With r2SCAN meta-GGA, we obtain for Ba3GaGeH5 [R3m] a net moment of 0.00 μB per atom.

Calculations on Ba2Gd2O5 [#166] with r2SCAN meta-GGA yield a density of 7.21 g/cm³ and a cohesive energy of 6.19 eV/atom.

Calculations on Cu2Te3 [#71] with r²SCAN+rVV10 yield a net moment of 0.00 μB per atom.

Calculations on Ba2NiSi3 [#189] (spin-unpolarized) with DFT (PBE) yield a volume of 27.5 Å³ per atom.

With DFT (PBE), we obtain for LaHfBO5 [#5] a calculated band gap of 3.77 eV.

Calculations on LiVO2 [#12] with DFT (PBEsol) yield a width W of the frontier d bands of 2.23 eV, a strongest hopping in the frontier d bands of 0.352 eV and a spread of the frontier d orbitals' levels of 0.13 eV.

Calculations on BaPtSi [P-6m2] with DFT (PBE) yield a density of 7.72 g/cm³, a cohesive energy of 4.80 eV/atom and a states at Fermi level of 0.90 per eV per atom.

Calculations on LaAc3Fe4O12 [#6] with r²SCAN+U yield a largest atomic moment of 3.92 μB, a magnetisation of 0.00 T and a lead of parallel spins over the best other order of -261 meV per magnetic atom.